Sn<sub>2</sub>GeSi<sub>9</sub> [P1, triclinic], P substitutional on Sn (PSn) (next to 2 Ge and 2 Si), 1 out of 4 / GGA-PBEsol (remark: doubtful) / ΔE<sub>sub</sub>: -0.1 eV
ScGa2AlN4 [Amm2], P substituting for N (next to 1 Al, 2 Ga and 1 Sc), 1 in 16 / r2SCAN meta-GGA / ΔE<sub>sub</sub>: 2.5 eV
PtTe2 [P-3m1], Bi substituting for Pt, 1 in 9 / HSE06 hybrid DFT (remark: doubtful: it includes the strain energy of another functional's geometry) / ΔE<sub>sub</sub>: 2.3 eV
Ca4NiO6 [R-3c], Pd substituting for Ni, 1 in 4 / GGA-PBEsol / ΔE<sub>sub</sub>: 0.7 eV